Calculated properties

At the PW91 level, a sheet of BN (in-plane strain: +2.4%, biaxial) shows a valence band maximum below the vacuum level of 5.95 eV.

At the LDA level, a sheet of GaInSSe shows a valence band maximum below the vacuum level of 5.92 eV.

According to HSE06, a sheet of SnSSe (in-plane strain: +2%, biaxial) (remark: doubtful) has a valence band maximum below the vacuum level of 7.07 eV.

According to revPBE+D3(BJ), a sheet of LaOBiS2 has a valence band maximum below the vacuum level of 5.15 eV.

At the PBE level, a sheet of Zr₄Se₇S shows a valence band maximum below the vacuum level of 6.37 eV.

At the LDA level, a sheet of Bi₂Se₂Te (in-plane strain: -1.6%, biaxial) shows a valence band maximum below the vacuum level of 6.00 eV.

According to r²SCAN, a sheet of W2S3Se (+1% uniaxial strain along a shortest lattice vector) (remark: doubtful) has a valence band maximum below the vacuum level of 5.55 eV.

According to PBEsol, a sheet of Cd₂Mg₂I₅Cl₃ has a valence band maximum below the vacuum level of 6.10 eV.

According to PBE, a sheet of SnZrHfSe₆ has a valence band maximum below the vacuum level of 5.82 eV.

According to PBEsol, a sheet of AsSbSeTe2 has a valence band maximum below the vacuum level of 4.54 eV.

At the HSE06@PBE level, a sheet of PtS₂ shows a valence band maximum below the vacuum level of 6.95 eV.

According to HSE03, a sheet of BiSbSeTe₂ (in the InSbSeTe₂ lattice) (remark: doubtful) has a valence band maximum below the vacuum level of 5.31 eV.

At the PBE level, a sheet of ReWNbS₆ (in-plane strain: +3.6%, biaxial) shows a valence band maximum below the vacuum level of 5.52 eV.

At the PBE0@PBE level, a sheet of As₂Se₃ (in-plane uniaxial ε = -1.2%, ⊥ shortest lattice translation) shows a valence band maximum below the vacuum level of 5.89 eV.

At the HSE06@PBE level, a sheet of InGaS2 (remark: doubtful) shows a valence band maximum below the vacuum level of 7.08 eV.

At the LDA level, a sheet of PbSeO₃ shows a valence band maximum below the vacuum level of 6.24 eV.

At the PBE level, a sheet of Pt₄S₅Te₂Se (in the Sn₄S₅Te₂Se lattice) (remark: doubtful) shows a valence band maximum below the vacuum level of 5.26 eV.

At the HSE06 level, a sheet of TiSnS4 (+1% biaxial strain in its plane) shows a valence band maximum below the vacuum level of 7.07 eV.

According to PBEsol, a sheet of Pb2SSe (+2% biaxial strain in its plane) has a valence band maximum below the vacuum level of 4.51 eV.

At the r²SCAN level, a sheet of In₂SeS (remark: doubtful) shows a valence band maximum below the vacuum level of 6.35 eV.

At the HSE06 level, a sheet of MnCl₂ shows a valence band maximum below the vacuum level of 7.84 eV.

At the PBEsol level, a sheet of SnPtSe4 (+1% biaxial strain in its plane) shows a valence band maximum below the vacuum level of 5.51 eV.

According to SCAN, a sheet of BP has a valence band maximum below the vacuum level of 5.29 eV.

According to r²SCAN, a sheet of Ga₆TeSe₃S₂ (remark: doubtful) has a valence band maximum below the vacuum level of 6.19 eV.

According to HSE06, a sheet of GeBiSbTe₄ (in-plane uniaxial ε = +2%, ⊥ shortest lattice translation) (remark: doubtful) has a valence band maximum below the vacuum level of 5.54 eV.

According to r²SCAN, a sheet of MoS₂ has a valence band maximum below the vacuum level of 6.11 eV.

According to HSE06, a sheet of HfSeTe has a valence band maximum below the vacuum level of 5.01 eV.

At the SCAN level, a sheet of NiO₂ (in-plane strain: +3%, biaxial) shows a valence band maximum below the vacuum level of 8.90 eV.

According to r²SCAN, a sheet of MoSe₂ (in-plane strain: +1.5%, biaxial) has a valence band maximum below the vacuum level of 5.65 eV.

According to PBE, a sheet of MoSeTe (remark: doubtful) has a valence band maximum below the vacuum level of 4.76 eV.

At the r²SCAN level, a sheet of Al₂SeS shows a valence band maximum below the vacuum level of 6.18 eV.

According to PBEsol, a sheet of ZrHfS₂Se₂ has a valence band maximum below the vacuum level of 5.88 eV.